Calculated properties

crystal & system & method & remark & result \\
\hline
sphalerite ZnSe & pair made of an interstitial H atom and a Cl-on-Se substitution, energetically preferred configuration in each charge state & DD-r²SCAN & not checked against measurements & lowest principal value of the elastic dipole (positive if it expands the crystal) (charge 0) -2.5 eV; middle principal value of the elastic dipole (positive if it expands the crystal) (charge 0) 3.5 eV; highest principal value of the elastic dipole (positive if it expands the crystal) (charge 0) 4.8 eV \\
the gas-phase protolysis Ru(MeCp)2 + CH3OH → Ru(CH3O)(MeCp) + MeCpH & MeCpH: 1-methylcyclopentadiene & PW6B95-D3(BJ)//ωB97X-D3(BJ) & the same calculation in ωB97M-V missed its lab check on transition metals' reaction enthalpies & reaction enthalpy at 298 K 255.9 kJ/mol \\
sixth transition state in the aqueous cleavage of the Si-N bond of Si(CH3)(NH2)2-NHSiH3 (a cluster model of SiCN) by two HF & 3 further explicit waters, etchant at 1 mol/L, its parts already together, associative path; at this point: Si-N breaks & B3LYP-D4/C-PCM & - & Si-N distance (bond to the leaving group) 2.538 Å; magnitude of the imaginary frequency 108 cm-1 \\
β-Si$_3$N$_4$(0001) with a mixed termination of 6.0 OH nm⁻² and 6.0 NH nm⁻² & etch step (*N)2(*NH)SiF + HF(g) → (*N)(*NH)SiF2 + *NH (HF breaking the Si-N back bond (to *N), with a neighbouring group of the surface as the proton's relay), 1.50 nm² supercell & r²SCAN+rVV10 & the surface is metastable, as it has a lower form & length of the new Si-F bond in the product 1.59 Å; length of the new O-H bond in the product 0.96 Å; length of the new N-H bond in the product 1.01 Å \\